Computed values

| Crystal | Space group | Theory | Remark | K0 [GPa] |
|---|---|---|---|---|
| TaWAs2 | Imm2 | r²SCAN | - | 203 |
| In3GaNAs3 | P3m1 | PBEsol | - | 67 |
| Zr2AlSiGe | Imm2 | HSE06 | - | 134 |
| LaIn2BiTe4 | P2/m | LDA | - | 35 |
| LuCoIrGe2 | I-4m2 | PBEsol | - | 160 |
| La4AsTe3 | Cmmm | PBEsol | - | 64 |
| TiTa2W3 | Amm2 | EAM (force field) | - | 215 |
| Mg3GaN | Pm-3m | HSE06 | - | 79 |
| La6MoSe12 | R-3 | PET-OMAD-S (machine-learned potential) | - | 32 |
| VWS2Te2 | P3m1 | rVV10 | - | 46 |
| In7As6Sb | R3m | PET-OMAD-S+D3(BJ) (machine-learned potential) | - | 57 |
| Sn2Si2CGe3 | Pmm2 | r²SCAN | - | 80 |
| Zn2HfO4 | Imma | PBEsol | - | 160 |
| WVC2 | Amm2 | PBEsol | - | 350 |
| LaLuCu2O2Te2 | P4mm | PBEsol+U | - | 79 |
| CoNi2In2 | P3m1 | r²SCAN | doubtful | 115 |
| ordered YAgTe0.5Se1.5 | Cm | PET-MAD-S 1.6 (machine-learned potential) | - | 51 |
| ordered LaCo2As0.5P1.5 | Amm2 | MACE-MPA-0 (machine-learned potential) | - | 109 |
| Ag2SnSb | R3m | PBEsol | - | 71 |
| Ti2NbAl9 | Fmmm | BEEF-vdW | - | 115 |
| CoNiCuSn2 | P3m1 | HSE06 | - | 135 |
| ordered TiAuIn1.5Ga0.5 | Fmmm | HSE06 | - | 112 |
| CaAuF5 | P-1 | PBEsol | - | 18 |
| AlSi5Mo2Ru4 | I4/mmm | PBEsol | - | 251 |